SnZnO2 (space group C2/m)
functional: B3LYP
calculated smallest valence-to-conduction band gap at the same k-point: 2.397 eV

InGaAlN3 (space group Cm), biaxial ε∥ = -0.5%, (001) plane
functional: WC
calculated smallest valence-to-conduction band gap at the same k-point: 1.380 eV

SnSi2GeO8 (space group P-4m2)
functional: LDA
calculated smallest valence-to-conduction band gap at the same k-point: 3.687 eV

Hf3TiO8 (space group P2/m)
functional: GW (G0W0 from PBE)
calculated smallest valence-to-conduction band gap at the same k-point: 4.057 eV

Ga2AlAs3 (space group P3m1), biaxial ε∥ = +1.5%, (0001) plane
functional: PBE0
calculated smallest valence-to-conduction band gap at the same k-point: 1.830 eV

Cd3Se2Te (space group Cmc2_1), biaxial ε∥ = +1%, (010) plane
functional: HSE06@PBE
calculated smallest valence-to-conduction band gap at the same k-point: 1.037 eV

HfSnS4, isolated sheet
functional: HSEsol
calculated smallest valence-to-conduction band gap at the same k-point: 1.830 eV

Ga4TeSe3 (space group P3m1), 1 GPa
functional: HSE06@PBE
calculated smallest valence-to-conduction band gap at the same k-point: 1.093 eV